Calculated properties

Y$_2$Ti$_4$O$_9$ (space group #146) by MACE-MPA-0 (machine-learned potential) => lowest optical phonon at the zone centre (negative if imaginary) -51.51 cm⁻¹
AlCu$_2$Ag (space group #216) by EAM (force field) => lowest optical phonon at the zone centre (negative if imaginary) 135.1 cm⁻¹